We ran DFT (r2SCAN) on chromium segregated at the Mo(001)∥TiN(001) coincidence interface (Γ = 1/0.79 atoms/nm², 8:9 interface supercell, twisted by 45°, TiN lattice strained -0.7% and -0.7%) (remark: not checked against measurements; an idealized interface, with no sites tried inside the TiN) and found that its free-surface segregation energy of a solute from a substitutional site in bulk Mo to the TiN fracture surface (negative if bound) is 1.86 eV.

We ran r2SCAN ΔSCF on r2SCAN+rVV10 geometries on a surface O atom (bonded to H and 3 Cu; donating an H bond to O; 0.4 Å below the adsorbate-free surface's top heavy atom) beside reacted 2,2,6,6-tetramethyl-3,5-heptanedione (enol) (split into C11H19O2 (on Cu) and H (on O)) on clean Cu₂O(111) (coverage 0.81 × 10¹⁴ cm⁻²) (remark: its lab check passed, but had no case like this; another termination may be more stable; the surface is metastable, as it has a lower form; includes a rearrangement of the slab; other products may be lower) and found that its O 1s BE (vs. E_vac of the adsorbate-free surface, one-point calibration to experiment) is 537.65 eV, its O 1s binding energy shift relative to the substrate peak is 1.92 eV, its O 1s initial-state shift vs. the substrate line is 0.84 eV and its final-state (screening) contribution to the O 1s binding energy shift from the substrate line is 1.08 eV.

When an ordered monolayer of the sulfonic acid C18H38O3S (R-SO3H → RSO3* + ½ H2, R = octadecyl) on unmodified rhodium (111) is calculated with optB88-vdW on rev-vdW-DF2 geometries (remark: this kind of calculation missed its lab check), the grafting density σ with minimum energy per molecule (σ = 3.22, 4.02 or 4.6) is 4.60 molecules/nm².

When a near-interface V_Mo in a-HfO₂/1L MoS₂ (3.0 Å deep in single-layer MoS₂ (interface 1), S-coordinated site, CN = 6) is calculated with HSE06+D3(BJ) (remark: one site in one model), the M_tot (spin) for charge state +2 is 0.00 μB and the closest S–S distance across the vacancy at charge +2 is 2.08 angstrom.

We ran LAK with a full core hole on r2SCAN geometries on an O atom (neighbours In at 2.06 Å (which has 5 O), In at 2.10 Å (5 O), In at 2.17 Å (5 O); 2.54 Å from the defect) at an O vacancy (charge 0; the missing O was bonded to 3 In and 1 Ga; nearest metals Ga at 1.5 Å, In at 2.2 Å, In at 2.2 Å, In at 2.8 Å and In at 3.6 Å) in amorphous In-Ga-Zn oxide (In:Ga:Zn = 10:1:1) (remark: such values missed their lab check; a learned potential made the glass; the structure isn't a minimum in HSE06; includes a lasting rearrangement of the glass) and found that its O K-edge absorption onset shift relative to the same atom without the defect is -0.10 eV and its change in oxygen K-edge X-ray absorption centroid energy from that of the same atom without the defect is -0.26 eV.

We ran optB88-vdW//rev-vdW-DF2 on H₂O adsorbed on the O-precovered (13.2 nm⁻²), Al/Co-terminated CoAl(110) surface (simulation cell of 0.91 nm² in the surface plane) (remark: the same calculation in rev-vdW-DF2 missed its lab check on clean surfaces; the surface itself rearranges; the layer rearranges into a higher form than its reference, and a lower one may exist; may include a further rebuilding of the surface) and found that its surface binding energy of the adsorbate, E_b (negative if bound) is -1.54 eV and its shift in adsorption energy vs. the clean surface (positive if weaker) is -1.07 eV.

We ran LAK on r2SCAN geometries on an O atom (bonded to 3 In at 2.04 to 2.12 Å) in amorphous form of In₂O₃ (pristine, quenched model 7) (remark: such values missed their lab check; a learned potential made the glass) and found that its ¹⁷O NMR quadrupolar coupling parameter C_Q is 5.04 MHz.

When ferroelectric orthorhombic (Pca2_1) Hf₀.₅Zr₀.₅O₂(111) sandwiched between short-circuited Pt(111) electrodes (6 cation planes thick, ordered alloy, fcc Pt strained to fit the film, abrupt single-domain model, polarization counted from cubic fluorite, polarized from bottom to top, with one O vacancy just under cation plane 6 from the bottom (by its place in the cubic fluorite), on a site that is threefold in the bulk, one per 45 Å², neutral cell) is calculated with PBEsol with a finer k-mesh on r2SCAN+rVV10 geometries (remark: not checked against measurements; an electrode reconstructed; the vacancy moved to another sort of site, and these values are for that one), the ΔE_vac (ref. O₂, 0 K, uncorrected) is 2.53 eV.

We ran rev-vdW-DF2 on the band of the antisymmetric C-H stretch of CH3 bonded to Ru and Si (2 modes per cell) at the reacting site before the step SiMe3* → SiMe2* + Me* (earlier: SiMe3(NMe2) dissociates at its bond to NMe2) on Ru(0001) (clean) (lateral cell size 1.0 nm²) (remark: such values missed their lab check in r2SCAN+rVV10) and found that its intensity-weighted average harmonic wavenumber is 3013 cm⁻¹.

We ran DD-PBE0 on HSE06 geometries on N on O's site next to Zr on Hf's site in monoclinic HfO2 in P21/c (charge 0, spin 1/2, on the O site with 3 Hf at a mean 2.08 Å, about C1 symmetry, nucleus: Hf with 6 O at 2.06 to 2.26 Å and 1 N at 2.11 Å, 2.11 Å from the atom with the most spin) (remark: this charge is never the stable one; the isotropic part lacks core polarization) and found that its isotropic component of the ¹⁷⁷Hf hyperfine tensor is -22.0 MHz and its axial part (A∥ − A_iso)/2 of the ¹⁷⁷Hf hyperfine tensor is 1.64 MHz.

We ran DFT (LDA) on Ba/Hf co-doped CaTiO₃ perovskite (4 Ba replacing Ca and 4 Hf replacing Ti per 8 f.u.) (P1, one SQS, σ_ij = 0, pseudocubic frame with a ≤ b ≤ c) (remark: not checked against measurements) and found that its unit-cell dimension a is 3.932 angstrom, its length of lattice vector b is 3.959 angstrom, its lattice parameter c is 4.010 angstrom and its cell volume per formula unit is 62.42 Å3.

When Si at the coincidence interface of Cu(111) with Ti(0001) (one solute atom per 0.66 nm², matched at 4:3 surface cells, rotated by 30°, Ti strained by -0.6% and -0.6%) is calculated with DFT (r2SCAN) (remark: this method missed its lab check; an idealized interface, with no sites tried inside the Ti; the conductor would break within itself first), the effect of solute on work of separation, per solute atom, Rice-Wang (positive = cohesion-enhancing, negative = embrittling), Cu-side fracture surface carrying the solute is -0.04 eV and the change in the Griffith work of interfacial separation due to the solute (solute on the Cu fracture surface) is -0.01 J m-2.

We ran DD-PBE0 on HSE06 geometries on a pair made of a silicon-on-carbon antisite defect and titanium incorporated on the silicon sublattice in 4H-silicon carbide (4H polytype, charge -1, spin 1/2, on the quasi-cubic site of C and the quasi-cubic site of Si, about Cs symmetry, nucleus: Ti with 4 C at 1.98 to 2.36 Å and 3 Si at 2.35 to 2.64 Å, part of the defect and with the most spin) and found that its spin density integrated over the atom's Voronoi cell is 0.586 electrons.

We ran DFT (r2SCAN) on hexagonal WC (tungsten carbide) in P6̄m2, #187 (WC-type crystal, [101̄0] compressive loading, cell otherwise free to relax) and found that its E_strain at 12% compressive strain is 358.7 meV atom⁻¹ and its E_strain at 14% compressive strain is 495.4 meV atom⁻¹.

When a pair made of chlorine incorporated on the oxygen sublattice and germanium incorporated on the aluminum sublattice in alpha-aluminum oxide (lowest formation energy configuration for each q) is calculated with DD-r2SCAN (remark: not checked against measurements), the lowest eigenvalue of the elastic dipole tensor in charge state -2, with the Fermi level at the VBM (positive for lattice expansion) is 34.5 eV, the second-largest principal value of the elastic dipole tensor P_ij at q = -2 with the Fermi level at the valence band edge (positive sign for expansion) is 57.5 eV and the maximum eigenvalue of the elastic dipole tensor P_ij for q = -2 and E_F = E_VBM (positive = expansive) is 65.9 eV.

When the reaction intermediate for cleavage of the Sn–O bond in SnF₃-OSn(OH)₃ (SnO₂ cluster model) by H₃PO₄ in aqueous solution (3 further explicit waters, etchant at 1 mol/L, a path on which the metal first binds the new group; at this point: with the bond whole and a new group other than water on the metal) is calculated with B3LYP-D4/C-PCM, the Sn-O bond distance (bond to the leaving group) is 2.091 angstrom.